Calculated properties

Ag₆Ni (space group I4/mmm) | hybrid DFT (HSE06) | computed E_gap: 0.00 eV
MnV₂Ti (space group Fm3̄m) | HISS | computed E_gap: 0.00 eV
C₄H₅NO₄Se (space group P1̄) | DD-RSH-CAM | computed E_gap: 6.03 eV
Magnéli phase V₈O₁₅, uniaxially strained by +2.25% along [010] | hybrid DFT (HSE06) (remark: doubtful) | computed E_gap: 0.36 eV